Computed values

Zn2SiO4 (space group I-42d)
functional: GW (G0W0@r2SCAN)
theoretical widest gap near the Fermi level: 5.309 eV
theoretical gap between filled and empty levels: 5.309 eV
experimental value: Zn2SiO4 (willemite, R-3): band gap 5.4 eV

rhombohedral BaSrBiSbO6 (space group #146), Ge on the Bi site (Ge_{Bi}), substituted fraction x = 1/4
functional: r2SCAN+rVV10
theoretical widest gap near the Fermi level: 0.638 eV
theoretical gap between filled and empty levels: 0.249 eV

CdIn2O4 (space group I41/amd), Na substituting for Cd, 1 in 4
functional: HSE
theoretical widest gap near the Fermi level: 2.179 eV
theoretical gap between filled and empty levels: 0.000 eV
net spin moment of the cell: 1 μB
largest spin moment on one atom: 0.141 μB

AgNb3O8 (space group Cm), As substituting for O (site 7 of 8), 1 in 24
functional: DD-r2SCANH
theoretical widest gap near the Fermi level: 1.196 eV
theoretical gap between filled and empty levels: 0.878 eV
net spin moment of the cell: 1 μB
largest spin moment on one atom: 0.174 μB

GdVO4 (space group I41/amd), Pt substituting for V, 1 in 6
functional: DD-PBE0
remark: doubtful
theoretical widest gap near the Fermi level: 2.512 eV

rhombohedral Na2CaPbCl6 (space group #146), Se on the Cl site (Se_{Cl}) (site 2 of 2), substituted fraction x = 1/18
functional: HSE
theoretical widest gap near the Fermi level: 2.869 eV
theoretical gap between filled and empty levels: 1.688 eV
net spin moment of the cell: 1 μB
largest spin moment on one atom: 0.736 μB

TiAgF6 (space group P-1), neutral O interstitial, 32-atom cell
functional: HSE
remark: doubtful
theoretical widest gap near the Fermi level: 2.286 eV

trigonal GaBPSb (space group #156)
functional: GGA-PBEsol
theoretical widest gap near the Fermi level: 0.570 eV
theoretical gap between filled and empty levels: 0.570 eV

MgCd2S3 (space group Cm), neutral S vacancy (site 1 of 6), 36-atom cell
functional: SOGGA
theoretical widest gap near the Fermi level: 1.762 eV
theoretical gap between filled and empty levels: 1.762 eV

rhombohedral SrLa2SnO6 (space group #148)
functional: HSE
theoretical widest gap near the Fermi level: 5.346 eV
theoretical gap between filled and empty levels: 5.346 eV

ilmenite-type LiNbO3 (space group #148), Sc on the Nb site (Sc_{Nb}), substituted fraction x = 1/8
functional: r²SCAN
theoretical widest gap near the Fermi level: 3.850 eV
theoretical gap between filled and empty levels: 0.000 eV
experimental value: undoped LiNbO3 (R3c): band gap 4.0 eV (approximate value)

monoclinic ordered CdSe0.375Te0.625 (space group #8)
functional: HSE
theoretical widest gap near the Fermi level: 1.372 eV
theoretical gap between filled and empty levels: 1.372 eV

monoclinic Zn6S5Te (space group #5), neutral Zn vacancy (V_{Zn}) (site 2 of 3), 36 atoms per supercell
functional: HSE
theoretical widest gap near the Fermi level: 2.795 eV
theoretical gap between filled and empty levels: 0.000 eV

trigonal HfSn2S6 (space group #164)
functional: rev-vdW-DF2
theoretical widest gap near the Fermi level: 1.017 eV
theoretical gap between filled and empty levels: 1.017 eV

tetragonal ordered ZnSn0.5Si0.5As2 (space group #82), In on the Si site (In_{Si}), substituted fraction x = 1/4
functional: HSE
theoretical widest gap near the Fermi level: 1.051 eV
theoretical gap between filled and empty levels: 0.000 eV

rhombohedral Sc3In2Ga2N7 (space group #160), Si on the N site (Si_{N}) (site 3 of 7), 4.76% Si doping
functional: HSE
remark: doubtful: the run may have ended in a false, metastable or unconverged electronic or spin state
theoretical widest gap near the Fermi level: 0.223 eV
theoretical gap between filled and empty levels: 0.000 eV

α-cristobalite GeO2 (space group P41212), Pt substituting for Ge, 1 in 8
functional: HSE
theoretical widest gap near the Fermi level: 1.985 eV
theoretical gap between filled and empty levels: 1.835 eV
net spin moment of the cell: 2 μB
largest spin moment on one atom: 0.821 μB
experimental value: undoped GeO2 (amorphous): optical gap 5.6 eV (absorption edge, fused glass)

monoclinic ordered AgGaS1.5Te0.5 (space group #5), Sn on the Ga site (Sn_{Ga}), substituted fraction x = 1/8
functional: r2SCAN-L
theoretical widest gap near the Fermi level: 0.508 eV
theoretical gap between filled and empty levels: 0.000 eV

rhombohedral SrTlSCl (space group #160), neutral Sr vacancy (V_{Sr}), 28 atoms per supercell
functional: HSEsol
theoretical widest gap near the Fermi level: 1.710 eV
theoretical gap between filled and empty levels: 1.546 eV

FrHO (space group Cmc21), S substituting for O, 8.33% S
functional: RS-DDH
theoretical widest gap near the Fermi level: 4.246 eV
theoretical gap between filled and empty levels: 4.246 eV

Sn2Ge3Te5 (space group R3m), Bi substituting for Ge (site 3 of 3), 8.33% Bi
functional: HSE
theoretical widest gap near the Fermi level: 0.518 eV
theoretical gap between filled and empty levels: 0.000 eV

trigonal HfZr2S4Se2 (space group #164), neutral Zr antisite on the Hf site (Zr_{Hf}), 63 atoms per supercell
functional: DD-r2SCANH
theoretical widest gap near the Fermi level: 1.413 eV
theoretical gap between filled and empty levels: 1.413 eV

tetragonal RaHN (space group #107), O on the N site (O_{N}), substituted fraction x = 1/8
functional: r²SCAN
theoretical widest gap near the Fermi level: 0.894 eV
theoretical gap between filled and empty levels: 0.000 eV

stannite Cu2CdSiTe4, Ta on the Cd site (Ta_{Cd}), 20% Ta doping
functional: DSH
remark: doubtful
theoretical widest gap near the Fermi level: 0.514 eV
theoretical gap between filled and empty levels: 0.514 eV